We ran HISS on an O vacancy plus F close to the interface between amorphous Al2O3 and β-phase Ga2O3(-201) (z = 1.0 Å into amorphous Al2O3, with z = 0 at interface 2) (remark: one site in one model; shallow levels aren't counted) and found that its stable charge across the gap of β-Ga2O3 is 1 e.